Simulation summary

| Compound | Symmetry | Case | experimental value | Method | Result |
|---|---|---|---|---|---|
| MnPt7 | Cmmm | +0.75% equibiaxial strain in (001) | - | PBEsol | cell length a 5.520 Å; b-axis lattice constant 11.16 Å; cell length c 3.855 Å; crystal density 19.86 g/cm^3; average nearest-neighbor distance ⟨dNN⟩ 2.724 Å; shortest bond length from Pt to its first coordination sphere 2.718 Å |
| C14H16N2Te6 | P-1 | pressurized to 4 GPa | - | r2SCAN+D3(BJ) | cell length a 4.359 Å; b-axis lattice constant 10.03 Å; cell length c 10.06 Å; crystal density 3.783 g/cm^3; average nearest-neighbor distance ⟨dNN⟩ 1.295 Å; mean first-shell distance ⟨R⟩ for the Te site 2.087 Å |
| fluorine | I4/m | - | F2 (solid): density = 1.9 g/cm³ | r2SCAN+D3(BJ) | cell length a 8.849 Å; cell length c 2.949 Å; crystal density 2.186 g/cm^3; average nearest-neighbor distance ⟨dNN⟩ 1.415 Å; shortest bond length from F to its first coordination sphere 1.415 Å; maximum first-shell bond length around fluorine 1.415 Å |
| Hf6RhPb2 | P-62m | - | - | r²SCAN | cell length a 8.009 Å; cell length c 3.490 Å; crystal density 13.61 g/cm^3; average nearest-neighbor distance ⟨dNN⟩ 2.854 Å; shortest bond length from Hf to its first coordination sphere 2.638 Å; maximum first-shell bond length around hafnium 3.490 Å |
| Co3Ni4 | I4/mmm | +0.8% uniaxial strain along [001] | - | PBEsol | cell length a 2.431 Å; cell length c 24.57 Å; crystal density 9.411 g/cm^3; average nearest-neighbor distance ⟨dNN⟩ 2.431 Å; shortest bond length from Co to its first coordination sphere 2.431 Å; maximum first-shell bond length around cobalt 2.450 Å |
| Y4Cu2ZnGa | R-3m | - | - | r²SCAN | cell length a 4.979 Å; cell length c 24.47 Å; crystal density 5.859 g/cm^3; average nearest-neighbor distance ⟨dNN⟩ 3.014 Å |
| Nb4Ga2BC | P312 | - | - | r²SCAN | cell length a 5.481 Å; cell length c 13.61 Å; crystal density 7.512 g/cm^3; average nearest-neighbor distance ⟨dNN⟩ 2.352 Å |
| Zr3TiO8 | P-43m | - | - | HSE06 | cell length a 5.063 Å; crystal density 5.751 g/cm^3; average nearest-neighbor distance ⟨dNN⟩ 1.994 Å; shortest bond length from Zr to its first coordination sphere 2.096 Å; maximum first-shell bond length around zirconium 2.329 Å |
| Cd3ZnS2Te2 | R3m | - | - | HSE06 | cell length a 4.324 Å; cell length c 42.45 Å; crystal density 5.232 g/cm^3; average nearest-neighbor distance ⟨dNN⟩ 2.549 Å; shortest bond length from Cd to its first coordination sphere 2.533 Å; maximum first-shell bond length around cadmium 2.835 Å |
| TaSe2 | P-6m2 | - | a = 3.43 Å (4Ha), density = 8.665 g/cm³ (4Ha) | r2SCAN+D3(BJ) | cell length a 3.451 Å; cell length c 25.69 Å; crystal density 8.494 g/cm^3; average nearest-neighbor distance ⟨dNN⟩ 2.593 Å; shortest bond length from Se to its first coordination sphere 2.591 Å; maximum first-shell bond length around selenium 2.595 Å |
| Rb3TcO4 | I-42m | - | - | HSE06 | cell length a 6.414 Å; cell length c 8.424 Å; crystal density 4.009 g/cm^3; average nearest-neighbor distance ⟨dNN⟩ 2.181 Å; shortest bond length from Rb to its first coordination sphere 2.784 Å; maximum first-shell bond length around rubidium 2.903 Å |
| Ti2TaC | P63/mmc | - | - | r²SCAN | cell length a 2.997 Å; cell length c 14.69 Å; crystal density 8.390 g/cm^3; average nearest-neighbor distance ⟨dNN⟩ 2.329 Å; shortest bond length from Ti to its first coordination sphere 2.106 Å; maximum first-shell bond length around titanium 2.106 Å |